Computed values

1. Al₂PSb in Pmc2₁, aluminum-site lead (site 2 of 2), 1 out of 16: hybrid DFT (HSE06) calculated electronic gap between occupied and empty levels 0.000 eV
2. NaCl-type tin telluride, tin-site selenium, 1 out of 16: hybrid DFT (HSE06) calculated electronic gap between occupied and empty levels 0.000 eV
3. wurtzite-derived Zn₂PN₃, phosphorus-site selenium, 1 out of 6: optPBE-vdW calculated electronic gap between occupied and empty levels 0.325 eV
4. W₄SiSe₇ in Cm, two widely spaced dopants: hybrid DFT (HSE06) (remark: doubtful: the moment doesn't fit the electron count, so bands are partly filled on this k-mesh) calculated electronic gap between occupied and empty levels 0.000 eV, total magnetic moment per cell 2.498 Bohr magnetons, largest atomic spin magnetic moment 0.251 Bohr magnetons
5. zinc-blende indium nitride, indium-site chromium, 1 out of 16: PBEsol+SOC (remark: doubtful: the moment doesn't fit the electron count, so bands are partly filled on this k-mesh) calculated electronic gap between occupied and empty levels 0.000 eV
6. gallium(II) sulfide in R3̄m, gallium-site titanium, 1 out of 14: r2SCAN+D3(BJ)-ATM calculated electronic gap between occupied and empty levels 0.000 eV
7. Ag₂HgBr₂I₂ in P2, neutral mercury interstitial, calculated in a cell of 28 atoms: evGW0@r2SCAN calculated electronic gap between occupied and empty levels 2.017 eV
8. Hg₆SSe₂Te₃ in P1, tellurium-site phosphorus (site 1 of 3), 1 out of 9: DFT (r2SCAN) calculated electronic gap between occupied and empty levels 0.000 eV
9. Cu2ZrSSeTe in P-1, neutral Cu-on-S antisite, 24-atom cell: DFT (r2SCAN) calculated electronic gap between occupied and empty levels 0.036 eV
10. Zr₂Sn₂PtS₁₀ in P3̄m1, neutral interstitial lithium, calculated in a cell of 45 atoms: N12 calculated electronic gap between occupied and empty levels 0.000 eV
11. CdSnSiO5 in C2/c, neutral Si vacancy, 48-atom cell: DFT (r2SCAN) calculated electronic gap between occupied and empty levels 0.190 eV
12. stannite-type Cu₂HgGeS₄, copper-site tantalum, 1 out of 8: DFT (PBEsol) calculated electronic gap between occupied and empty levels 0.163 eV
13. Li₂InAlSe₄ in I4̄2m, neutral indium vacancy, calculated in a cell of 40 atoms: hybrid DFT (HSE06) calculated electronic gap between occupied and empty levels 1.126 eV, total magnetic moment per cell 1 Bohr magnetons, largest atomic spin magnetic moment 0.281 Bohr magnetons
14. InGa₃PSb₃ in Amm2, antimony-site selenium (next to 3 Ga and 1 In), 1 out of 12: optB86b-vdW calculated electronic gap between occupied and empty levels 0.000 eV
15. HgZn₃Se₂Te₂ in P3m1, zinc-site magnesium (next to 4 Se), 1 out of 12: r2SCAN+rVV10 calculated electronic gap between occupied and empty levels 0.178 eV
16. Sc₃Ga₃Al₂N₈ in P4̄, neutral aluminum vacancy (site 1 of 2), calculated in a cell of 32 atoms: HISS calculated electronic gap between occupied and empty levels 0.000 eV, total magnetic moment per cell 1 Bohr magnetons, largest atomic spin magnetic moment 0.186 Bohr magnetons
17. Pb2SeTe in Pmn21, As substituting for Te, 1 in 8: DFT (LDA) calculated electronic gap between occupied and empty levels 0.000 eV
18. 4H-SnS2 in P63mc, Mo substituting for Sn, 1 in 8: MGGAC calculated electronic gap between occupied and empty levels 0.380 eV
19. bismuth selenide in R3̄c, bismuth-site titanium, 1 out of 12: hybrid DFT (HSE06) calculated electronic gap between occupied and empty levels 1.148 eV, total magnetic moment per cell 1 Bohr magnetons, largest atomic spin magnetic moment 0.892 Bohr magnetons
20. Sc6AlN7 in R-3m, Ge substituting for N (site 1 of 4), 4.76% Ge: hybrid DFT (HSE06) (remark: doubtful: the moment doesn't fit the electron count, so bands are partly filled on this k-mesh) calculated electronic gap between occupied and empty levels 0.000 eV, total magnetic moment per cell 0.555 Bohr magnetons, largest atomic spin magnetic moment 0.187 Bohr magnetons
21. WMoS2Se2 in P-6m2, Cr substituting for W (next to 6 S), 1 in 6: hybrid DFT (HSE06) calculated electronic gap between occupied and empty levels 0.157 eV
22. TiSnPt2S8 in P2/m, neutral Sn-on-S antisite (site 4 of 4), 24-atom cell: hybrid DFT (HSE06) (remark: doubtful: the moment doesn't fit the electron count, so bands are partly filled on this k-mesh) calculated electronic gap between occupied and empty levels 0.000 eV, total magnetic moment per cell 0.750 Bohr magnetons, largest atomic spin magnetic moment 0.397 Bohr magnetons
23. Pb₂CdSnTe₄ in R3m, neutral antisite lead on the tellurium sublattice (next to 3 Pb and 3 Sn), calculated in a cell of 32 atoms: hybrid DFT (HSE06) calculated electronic gap between occupied and empty levels 0.184 eV
24. Sc3AuO6 in P-1, neutral Au-on-Sc antisite (6-fold site), 30-atom cell: DFT (LDA) calculated electronic gap between occupied and empty levels 1.168 eV
25. YAsTe in Pnma, Bi substituting for Te, 1 in 8: DFT (PBEsol) calculated electronic gap between occupied and empty levels 0.000 eV
26. AgHg₂BSe₄ in I4̄, silver-site magnesium, 1 out of 4: DFT (PBEsol) calculated electronic gap between occupied and empty levels 0.000 eV
27. SnSi₁₀C in Pm, neutral silicon vacancy (site 7 of 10), calculated in a cell of 48 atoms: hybrid DFT (HSE06) calculated electronic gap between occupied and empty levels 0.000 eV
28. magnesium tetraboride in Pnma, magnesium-site ruthenium, 1 out of 8: WC (remark: doubtful: the moment doesn't fit the electron count, so bands are partly filled on this k-mesh) calculated electronic gap between occupied and empty levels 0.000 eV
29. Ga₅AlP₅As in P1, neutral phosphorus vacancy (site 5 of 5), calculated in a cell of 24 atoms: MGGAC calculated electronic gap between occupied and empty levels 0.000 eV
30. Na₂AuSb in Cmcm, antimony-site germanium, 25% Ge doping: DFT (LDA) calculated electronic gap between occupied and empty levels 0.000 eV
31. In₄GaAlN₆ in R3, indium-site lead (site 2 of 2), 1 out of 8: DFT (PBEsol) (remark: doubtful: the moment doesn't fit the electron count, so bands are partly filled on this k-mesh) calculated electronic gap between occupied and empty levels 0.000 eV
32. Li2O in Fm-3m, Bi substituting for Li, 1 in 32: WC calculated electronic gap between occupied and empty levels 1.387 eV